Simulation summary

We ran r2SCAN on C on O's site next to interstitial K in α-quartz SiO2 (space group P3221) (in its lowest form at each charge) (remark: the supercell may bias an open shell's anisotropy; not checked against measurements) and found that its strain derivative of the formation energy in charge state 0 under tensile biaxial strain in the (001) plane is -143 meV/%, its lowest slope of formation energy vs. tensile strain among defect orientations, uniaxial stress along [100], charge 0 is -79 meV/% and its rate of change of the formation energy with uniaxial-stress tensile strain along [100], q = 0, highest value over orientations is -22 meV/%.
When a Mn-for-Al substitution (Mn_{Al}) in rhombohedral perovskite LaAlO3 (in its lowest form at each charge) is calculated with r2SCAN (remark: rough, as the host's stress is far from linear; the supercell may bias an open shell's anisotropy; not checked against measurements), the ∂E^f/∂ε_biax, (001) plane, tensile ε > 0, q = -1, E_F = VBM is -275 meV/% and the ∂E_form/∂ε for [100] uniaxial loading with free lateral relaxation, tensile strain positive, charge -1, Fermi energy at the VBM is -62 meV/%.